Simulation summary

Crystal, Case, Functional, Remark, log10 of the rate constant in s⁻¹ for passage from the adsorbed state through the TS at 25 °C, log10 of the rate constant in s⁻¹ for passage from the adsorbed state through the TS at 250 °C, log10 of the rate constant in s⁻¹ for passage from the adsorbed state through the TS at 600 °C
β-Si₃N₄(101̄0) slab capped with 4.5 NH₂/nm² and 4.5 NH/nm², "etch step (*N)2Si(OH)2 + H2O(g) + H2O(g) → (*N)Si(OH)3 + *NH + H2O(g) (H2O breaking the Si-N back bond, with a second H2O as the proton's relay; once the site has reacted with 1 H2O), cell area 1.32 nm²", transition-state theory on RPBE//r2SCAN+rVV10, r2SCAN+rVV10 missed its lab check on barriers, -33.5, -14.4, -4.3